Simulation summary

formula, symmetry, method, remark, alloy formation enthalpy from the I4/mcm parent compounds CaTaNO₂ and ZnTaNO₂ [meV per atom]
Ta₂ZnCaN₂O₄, I4̄2m, PBEsol, doubtful: the cell and its end members may not have kept one structure, -4.853